Calculated properties

Within r2SCAN+rVV10, monoclinic AsGaSnSr2 (space group P21/m) is found to have a density of states at the Fermi level with spin-orbit coupling of 0.03 per eV per atom.
orthorhombic BCuPt2 (space group Cmcm) was studied in DFT (r2SCAN), where its average imaginary part of the interband relative permittivity (800–2500 nm) equals 33.
triclinic C16H13BrN2O2 (space group P-1) was studied in r2SCAN+rVV10, where its average Bader charge of C equals 0.26 e, its average Bader charge of H equals 0.07 e, its average Bader charge of O equals -1.23 e, its average Bader charge of N equals -1.30 e and its average Bader charge of Br equals -0.06 e.
Within r2SCAN shifted to the HSE06 gap, triclinic Ag2S6TaV2 (space group P-1) is found to have a static refractive index n(0) of 3.37, a high-frequency dielectric constant ε∞ of 11.3, a refractive index at a wavelength of 589 nm of 3.38, a Δn (long-wavelength limit) of 0.514, a refractive-index anisotropy at 589 nm of 1.178 and a photon energy hν at the 1 per micron onset of direct absorption of 1.28 eV.
monoclinic C10H24Cl2GeP2 (space group C2/c) was studied in r2SCAN+rVV10, where its theoretical minimum direct energy gap equals 4.17 eV.
Within r2SCAN+U, tetragonal BaLa2Mn2O7 (space group I4/mmm) is found to have a mean Ba Bader volume of 21.0 Å³, a mean La Bader volume of 18.2 Å³, a mean Mn Bader volume of 7.6 Å³ and a mean O Bader volume of 12.6 Å³.
Within DFT (r2SCAN), hexagonal DyGa3Ni2 (space group P6/mmm) is found to have a 4p orbital population per Ga atom (occupied states) of 2.4 and a barycentre of the filled part of the Ga 4p band referenced to the Fermi energy of -3.87 eV.
Within hybrid DFT (HSE06), hexagonal AsTe3V3 (space group P63/m) is found to have a theoretical band gap of 0.2 eV.
Within DFT (r2SCAN), hexagonal As2NiTb2 (space group P63/mmc) is found to have a mean Tb Bader volume of 16.9 Å³, a mean Ni Bader volume of 15.2 Å³ and a mean As Bader volume of 27.3 Å³.
Within DFT (r2SCAN), trigonal CaH8Mg2Mn (space group P-3m1) is found to have an average Bader charge of Ca of 1.55 e, an average Bader charge of Mg of 1.67 e, an average Bader charge of Mn of 0.37 e and an average Bader charge of H of -0.66 e.
orthorhombic Mg2Se4Si (space group Pnma) was studied in DFT (r2SCAN), where its pressure derivative of the band gap equals -11.0 meV/GPa, its theoretical hydrostatic deformation potential of the gap (dE_g/dlnV) equals 0.53 eV, its theoretical hydrostatic deformation potential of the lowest direct gap (dE/d ln V) equals 0.53 eV and its modulus of hydrostatic compression equals 48.4 GPa.
Within r2SCAN+U, Fe3O4 (space group Imma) is found to have a mass density of 5.11 g/cc. Measurements on Fe3O4 (magnetite, Fd-3m) find a density of 5.2 g/cm³ (synthetic).